First-principles data

With BEEF-vdW, we obtain for Ti3Co2Cu (#123) a cell volume per atom of 13.7 Å^3/atom.

With rVV10, we obtain for C4H5N3Se (#2) (at 1.5 GPa) (remark: doubtful: the cell isn't fully relaxed) a theoretical Eg^dir of 3.080 eV.

With TM, we obtain for TiCo5Pt4 (#123) (remark: doubtful: it includes the strain energy of another functional's geometry) a ΔHf of -0.06 eV/atom.

Calculations on Ba2YZrO6 (#12) with r²SCAN yield a minimum first-shell coordination distance d_min of Zr of 2.098 Å and a d_max from Zr to its first coordination shell of 2.101 Å.

With PBEsol, we obtain for Sc4ZrTaCo6 (#139) a compression modulus of 135 GPa.

Calculations on IrCoSi4 (#166) with MACE-MPA-0 (machine-learned potential) yield an elastic constant C44 of 46.52 GPa, a ν (Hill average) of 0.396, a polycrystalline longitudinal sound velocity of 5.727 km/s, a polycrystalline shear wave velocity of 2.378 km/s and a ΘD (elastic) of 329.7 K.

With rVV10, we obtain for C18H8B2N4O4 (#2) (remark: doubtful) a direction-averaged hole mass mh (harmonic mean) of 1.110 m₀.

Calculations on TaNb6 (#139) (+0.8% biaxial strain in the (001) plane) with HSE06 yield a cell volume per atom of 17.9 Å^3/atom.